WCu3Se4 in P-43m, no. 215 by r2SCAN → reflectance at a wavelength of 450 nm 38 %, reflectance at a wavelength of 550 nm 31 %, reflectance at a wavelength of 633 nm 32 %, reflectance at a wavelength of 650 nm 31 %
Co4Sm3Ge13 in Pm-3n, no. 223 by r2SCAN → atomic volume 17.0 Å³ per atom
U3Si2 in P4/mbm, no. 127 by r2SCAN → density 11.7 g cm⁻³ [experiment: density 12.2 g/cm³ (tetragonal, X-ray density)]
RaFe2P2O8 in P-1, no. 2 by r2SCAN+U → electron density-of-states effective mass 15 m₀, N_c at 300 K 1.4e+21 cm⁻³, gap to the next-higher conduction band in the same spin channel 0.05 eV, effective mass of holes 6.3 m₀, valence-band density-of-states effective mass 9.0 m₀, effective density of states at the valence band edge at 300 K 6.7e+20 cm⁻³
CdMgK2Sb2 in P-4m2, no. 115 by r2SCAN+rVV10 shifted to the HSE06 gap → refractive index extrapolated to infinite wavelength 2.89, ε_inf 8.37, real refractive index (589 nm) 3.47, birefringence Δn at long wavelengths 0.162, optical birefringence at 589 nm 0.299, photon energy at which the direct absorption coefficient reaches 1 μm⁻¹ 1.24 eV
BiMgO3 in Pnma by r2SCAN → interband contribution to ε_2 at 0.5 eV 24, interband contribution to ε_2 at 0.75 eV 7.2, interband contribution to ε_2 at 1 eV 0.71, interband contribution to ε_2 at 1.25 eV 0.15, interband contribution to ε_2 at 1.5 eV 0.15, interband contribution to ε_2 at 2 eV 2.2
AgAcBaS3 in Cmcm, no. 63 by HSE06 → computed band-gap energy 2.87 eV
phase Pi Al3Si2O10H3 by r2SCAN → electron effective mass at 9° from the c axis 0.42 m₀, conduction-band effective mass at 18° from [110] 0.43 m₀, conduction-band effective mass at 25° from [1−10] 0.45 m₀